Formula & System & Method & Remark & Average linear lattice expansion if the cell were free to relax [%] & c-axis lattice strain upon cell relaxation [%] & Fractional change in lattice spacing normal to c if the supercell were relaxed [%] & Linear lattice dilation per unit dopant density [Å3] & Calculated change in E$_g$ due only to the lattice strain from the dopants [eV] \\
\hline
Mg-doped 4H-SiC (P6₃mc, 3.0×10²¹ cm⁻³, 6.25% of Si sites substituted) & periodic array of neutral dopants, site beside 4 C (quasi-cubic), at the undoped r2SCAN lattice, site symmetry 3m & r2SCAN meta-GGA & not checked against measurements; another form is close in energy, and other methods may prefer it & 0.705 & 0.890 & 0.613 & 2.33 & -0.013 \\